First-principles data

WC predicts that Hg [P6/mmm, no. 191] (under uniaxial strain of +0.8% in the [0001] direction) has a mean Fermi velocity of 10.22 10⁵ m/s.
DFT-LDA predicts that K2Mn2O3 [P21/c] (-2.25% biaxial strain in the (100) plane) has a net moment of 1.43 μB per atom.
GGA-PBE predicts that In6GaAs7 [R3m] (-0.5% biaxial strain in the (0001) plane) has a lattice constant a of 4.314 Å, a lattice constant c of 74.55 Å, a density of 5.320 g/cm³, a mean distance to the nearest neighbour of 2.630 Å, a shortest distance from As to its first shell of neighbours of 2.495 Å and a longest distance from As to its first shell of neighbours of 2.684 Å.
MACE-MPA-0 (machine-learned potential) predicts that WMoB4 [P-3m1, no. 164] (P-3m1-ordered, unlike-pair fraction 0%) has an energy of formation of -0.40 eV per atom.